N absorbed interstitially just beneath the TiSi(210) surface with Si/Ti termination, axes b < c < a, 1.0 N atoms/nm², most stable site 2.15 to 4.3 Å deep
functional: rev-vdW-DF2
remark: this method missed its lab check on pure metals
absorption energy of N relative to NH₃(g) − 3/2 H₂(g) (negative = exothermic): 0.73 eV
energy relative to the N adatom: 1.12 eV